DFT results

Calculations on the (101) surface of Nb5Mo4 [I4/mmm] (12.1 Å film) with HSE03 yield a calculated E_gap of 0.0 eV.

With DFT-PBEsol, we obtain for a (001)-oriented surface of florenskyite (FeTiP) (13.4 Å thick layer) a γ_surf of 3.0 J/m².